Au1 C1 Hf1 Ti2 (P4/mmm, no. 123) by DFT (r2SCAN) => avg. Bader vol. (Hf) 13.2 Å^3, avg. Bader vol. (Ti) 10.4 Å^3, avg. Bader vol. (Au) 30.1 Å^3, avg. Bader vol. (C) 13.4 Å^3
Hg1 Ni1 O6 Pu1 (C2/c, no. 15) by r²SCAN+U => avg. Bader vol. (Hg) 20.4 Å^3, avg. Bader vol. (Ni) 7.9 Å^3, avg. Bader vol. (Pu) 13.3 Å^3, avg. Bader vol. (O) 13.8 Å^3
Ga3 Pd5 Y2 (Cmc2_1, no. 36) by DFT (r2SCAN) => avg. Bader vol. (Y) 14.7 Å^3, avg. Bader vol. (Pd) 20.0 Å^3, avg. Bader vol. (Ga) 14.8 Å^3
Fe1 Nb1 Rh14 (P4/mmm, no. 123) by DFT (r2SCAN) => avg. Bader vol. (Nb) 11.6 Å^3, avg. Bader vol. (Fe) 10.1 Å^3, avg. Bader vol. (Rh) 14.3 Å^3
Ti3Mo2Zn (Cmmm) by DFT (r2SCAN) => avg. Bader vol. (Ti) 10.8 Å^3, avg. Bader vol. (Mo) 21.3 Å^3, avg. Bader vol. (Zn) 18.3 Å^3
Hf2PdGa (P4/mmm) by DFT (r2SCAN) => avg. Bader vol. (Hf) 15.4 Å^3, avg. Bader vol. (Pd) 20.6 Å^3, avg. Bader vol. (Ga) 20.0 Å^3
Bi1 Hf1 Pd2 (P4/mmm, no. 123) by DFT (r2SCAN) => avg. Bader vol. (Hf) 13.5 Å^3, avg. Bader vol. (Pd) 20.2 Å^3, avg. Bader vol. (Bi) 24.6 Å^3
Cs1 Li1 Pb1 S2 (C2/m, no. 12) by r²SCAN+rVV10 => avg. Bader vol. (Cs) 38.8 Å^3, avg. Bader vol. (Li) 3.5 Å^3, avg. Bader vol. (Pb) 32.6 Å^3, avg. Bader vol. (S) 36.3 Å^3